Calculated properties

DD-RSH-CAM predicts that Rh on Ca's site in CaF2 in Fm-3m has a shortest Rh–F separation, defect charge -4 of 2.49 Å, an off-centre displacement of the Rh atom at charge -4 of 1.11 Å, a shortest Rh–Ca separation, defect charge -5 of 2.62 Å and an off-centre displacement of the Rh atom at charge -5 of 1.22 Å.